{"compound": "tungsten diffusing along a symmetric Σ3 (111)[1-10] tilt boundary in FCC rhodium", "method": "RPBE", "remark": "the same calculation in r2SCAN missed its lab check", "ΔE_seg (reference: most stable solute site in bulk Rh, negative = segregation favored) [eV]": -0.05}